Calculations on amorphous TiN with one added Ta atom (atom relaxed after insertion at the largest voids, unweighted mean over sites) with DFT (r2SCAN) (remark: a learned potential made the glass) yield a Bader charge of Ta at rest of 1.59 e, a Bader volume of Ta at its equilibrium site of 12.9 Å^3, an on-site magnetic moment of tantalum in its relaxed configuration of 0.0 μB and a relaxed NN distance around Ta of 2.04 Å. Calculations on a Ta atom (bonded to 5 Cl, and to N of the surface) of intact adsorbed TaCl5 on clean TiN(100) (adsorbed at a surface density of 0.86 × 10¹⁴ per cm²) with r2SCAN on r2SCAN+rVV10 geometries yield a Bader effective charge of tantalum in the ground state of 2.15 e, a net Bader charge of the core-ionized tantalum atom, core-hole charge included of 1.64 e and a change in adsorbate Bader electron population from the ground state to the core-hole state (overestimates electron transfer) of 1.29. With r2SCAN+rVV10, we obtain for single Ta atom on freestanding monolayer 1H-WSe2 with a V_W defect (at the site where it settles coming from above) a QB(Ta) of 1.64 e, a shortest Ta–Se interatomic distance of 2.56 Å and a shortest Ta–W interatomic distance of 3.29 Å. With r2SCAN+rVV10, we obtain for single Ta atom on a freestanding h-BN sheet, one layer thick, with a divacancy (at its landing site) a QB(Ta) of 1.59 e, an atomic moment of tantalum by Hirshfeld analysis of 0.92 μB, a total magnetisation of 1 μB, a shortest Ta–N interatomic distance of 1.99 Å and a shortest Ta–B interatomic distance of 2.30 Å. With DFT (r2SCAN), we obtain for an extra Ta atom in amorphous Ta2N (relaxed from the largest voids, mean over sites) (remark: a learned potential made the glass) a Bader charge of Ta at rest of 0.73 e, a Bader volume of Ta at its equilibrium site of 15.6 Å^3, an on-site magnetic moment of tantalum in its relaxed configuration of 0.0 μB and a relaxed NN distance around Ta of 2.14 Å. Calculations on a surface Ta atom (bonded to 5 N, and to As of the adsorbate; 0.6 Å below the adsorbate-free surface's top heavy atom; one of 2 alike) beside reacted AsH3 (split into AsH2 (on Ta) and H (on Ta)) on bare, distorted (100) surface of cubic TaN (adsorbed at a surface density of 0.65 × 10¹⁴ per cm²) with r2SCAN on r2SCAN+rVV10 geometries (remark: the thin slab distorts; the surface is metastable, as it has a lower form; other products may be lower) yield a Bader effective charge of tantalum in the ground state of 1.77 e and a net Bader charge of the core-ionized tantalum atom, core-hole charge included of 1.26 e. Calculations on a surface Ta atom (bonded to 10 Ta, and to O of the adsorbate; level with the adsorbate-free surface's top heavy atom; one of 3 alike) beside the adsorbed product of the step Ru(dmbd)(CO)3 → Ru(dmbd)(CO)2* + CO* (dmbd = 2,3-dimethylbutadiene) on pristine tantalum (110) substrate (adsorbed at a surface density of 0.81 × 10¹⁴ per cm²) with r2SCAN on r2SCAN+rVV10 geometries (remark: the product may have lower forms) yield a Bader effective charge of tantalum in the ground state of 0.17 e and a net Bader charge of the core-ionized tantalum atom, core-hole charge included of -0.52 e. Calculations on a Ta atom (in C6H21HfN3O4Ta; bonded to 4 O, and to 2 O of the surface) of the adsorbed product of the step Ta-O-H* + Hf(NMe2)4 → Ta-O-Hf(NMe2)3* + HNMe2 (earlier: TaCl5 binds at O-H and loses Cl as HCl, then H2O replaces the grafted group's Cl with OH, releasing HCl (four times)) on α-cristobalite SiO2 (101) with silanol number αOH = 4.9 nm⁻² (single silanols) (adsorbed at a surface density of 0.61 × 10¹⁴ per cm²) with r2SCAN on r2SCAN+rVV10 geometries (remark: the product may have lower forms; less sure, as electrons probably drifted into a level that the hole pulls down) yield a net Bader charge of the core-ionized tantalum atom, core-hole charge included of 2.81 e and a change in adsorbate Bader electron population from the ground state to the core-hole state (overestimates electron transfer) of 0.28.